First-principles data

WC gives ordered Al₀.₂₅In₀.₇₅Sb in P4̄3m (remark: doubtful: it includes the strain energy of another functional's geometry) a formation energy referenced to the F4̄3m phases of AlSb and InSb of 7.701 meV/atom. WC gives ordered Al₀.₅In₀.₅Sb in P4̄m2 (remark: doubtful: it includes the strain energy of another functional's geometry) a formation energy referenced to the F4̄3m phases of AlSb and InSb of 8.940 meV/atom.